tetragonal tungsten bronze Nb4TiBa3O15 by DFT-HSE06 => calculated minimum vertical gap between the valence and conduction bands 4.21 eV, calculated E_g (with SOC) 3.83 eV